Calculated properties

* AgAlTeSe in Cc, (010) face, terminated by AlSe over AgTe, from the bulk band edges: r²SCAN+rVV10 ionization energy 5.7 eV
* Nb9WO25 in C2, (10-1) face, terminated by half a layer of O over NbO: r²SCAN+U surface energy 1.0 J/m2
* HfVGe in P4/nmm, (101) face, terminated by half a layer of Hf over Hf and, on the other side, terminated by half a layer of Hf over V: r2SCAN meta-GGA mean surface energy 2.65 J/m², mean tensile surface stress averaged over directions 0.5 N/m
* Hf6FeGa2 in P-62m, (0001) face, terminated by half a layer of Hf3Fe over Hf3Ga2: r2SCAN meta-GGA work function 3.4 eV
* Ag2ZnIn2S5 in Cm, Ag on Zn's site, in the growth that favours it most: r²SCAN with HSE06 band edges formation energy with Fermi level at valence band top (charge 0) 0.55 eV, formation energy with Fermi level at valence band top (charge -1) 0.75 eV
* MgZnS2 in Pmc21, Mg_Zn center, in the growth environment that most promotes this defect: r²SCAN with HSE06 band edges formation energy with Fermi level at valence band top (charge +2) 0.96 eV, formation energy with Fermi level at valence band top (charge 0) 0.01 eV
* MgHg3Se4 in P-43m, interstitial Se, in the growth that favours it most: r²SCAN+rVV10 with HSE06 band edges (remark: further charges may be stable) formation energy with Fermi level in mid gap 1.30 eV
* Zn2TaN3 in Cmc21, interstitial N: r²SCAN with HSE06 band edges transition level above valence band (-1/-3) 3.35 eV, transition level below conduction band (-1/-3) 0.15 eV
* HfZrO4 in P-1, N_O center, 2i site at (0.43, 0.17, 0.34): r²SCAN with HSE06 band edges (remark: further charges may be stable) zero phonon line (electron capture at charge 0) 3.34 eV, relaxation energy (electron capture at charge 0) 1.17 eV, mean phonon energy (electron capture at charge 0) 52 meV, lower bound on the Huang Rhys factor (electron capture at charge 0) 22.4, classical barrier to nonradiative capture (electron capture at charge 0) 1.00 eV, emission peak if radiative (electron capture at charge 0) 2.17 eV
* Na2Te2O5 in C2/c, F_O center, frac. coords [0.15, 0.5, 0.25], Wyckoff symbol 8f: HSE06 hybrid DFT transition level above valence band (+1/-1) 2.79 eV, transition level below conduction band (+1/-1) 1.29 eV
* FeNb2Se6 in C2/m: r²SCAN+rVV10 net moment 0.0 μB/atom
* anatase TiO2, Na_i diffusion, q=+1: RPA+ on HSE06's orbitals (remark: this method missed its lab check) migration barrier (in all three dimensions) 0.54 eV
* Hf5Al2C3 in R-3m, (10-11) face, terminated by Al over Hf, Hf, C, C and Hf: r2SCAN meta-GGA work function 3.8 eV
* zinc blende ZnS, Si_S center: r²SCAN with HSE06 band edges unpaired electrons (charge +4) 0.00, unpaired electrons (charge +3) 1, unpaired electrons (charge +2) 0.00, unpaired electrons (charge 0) 2, unpaired electrons (charge -1) 1, unpaired electrons (charge -2) 0.00
* YScO3 in Ibca: r2SCAN meta-GGA nearest neighbours (Sc–O) 2.10 Å, nearest neighbours (Y–O) 2.20 Å
* Cd2Sn2AsP3 in C2, vanadium-on-Sn substitution, in the growth environment that most promotes this defect: r²SCAN+rVV10 with HSE06 band edges formation energy with Fermi level at valence band top (charge +1) 1.41 eV, formation energy with Fermi level at valence band top (charge 0) 1.54 eV, formation energy with Fermi level at valence band top (charge -1) 2.21 eV, formation energy with Fermi level at valence band top (charge -2) 4.01 eV